DFT results

*Mo(CH<sub>2</sub>CHCHCH<sub>2</sub>)<sub>3</sub> → *Mo(CH<sub>2</sub>CHCHCH<sub>2</sub>)<sub>2</sub>(CH<sub>2</sub>CHCHCH) + *H on CH<sub>2</sub>CHCHCH<sub>2</sub>*-precovered Mo(110), 1.7 CH<sub>2</sub>CHCHCH<sub>2</sub>* nm⁻², periodic surface cell of 1.75 square nanometres / harmonic transition-state theory on rev-vdW-DF2 (remark: this method missed its lab check on clean surfaces' barriers; any barrier to entering the layer is left out; may be too fast, as any rise to the separated fragments isn't counted) / decadic logarithm of the reactive sticking coefficient at 300 °C in the absence of blocking by the layer 0.0
bond scission HCOOH(a) → CHOH(a) + O(a) on Ru(10-15) with an ethylbenzene adlayer of 1.8 molecules/nm², 1.69 nm² cell, PhEt: ethylbenzene / harmonic transition-state theory on r2SCAN+rVV10//rev-vdW-DF2 (remark: the same calculation in rev-vdW-DF2 missed its lab check on clean surfaces' barriers; any barrier to entering the layer is left out) / decadic logarithm of the reactive sticking coefficient at 300 °C in the absence of blocking by the layer 0.0
elementary step CH<sub>3</sub>CH<sub>2</sub>OH* ⟶ CH<sub>3</sub>CHOH* + H* on a Rh(111) surface precovered with hexafluoroacetylacetonate at 1.3 nm⁻², 1.57 nm² cell, hfac: hexafluoroacetylacetonate / harmonic transition-state theory on rev-vdW-DF2 (remark: this method missed its lab check on clean surfaces' barriers; any barrier to entering the layer is left out) / decadic logarithm of the reactive sticking coefficient at 300 °C in the absence of blocking by the layer -0.3
*HCOOH → *HCOO + *H on CH<sub>2</sub>CHCH<sub>2</sub>*-precovered Ir(211), 1.8 CH<sub>2</sub>CHCH<sub>2</sub>* nm⁻², periodic surface cell of 1.09 square nanometres / harmonic transition-state theory on r2SCAN+rVV10//rev-vdW-DF2 (remark: the same calculation in rev-vdW-DF2 missed its lab check on clean surfaces' barriers; the barrier may be too low, as DFT didn't follow the whole path; any barrier to entering the layer is left out) / decadic logarithm of the reactive sticking coefficient at 300 °C in the absence of blocking by the layer 0.0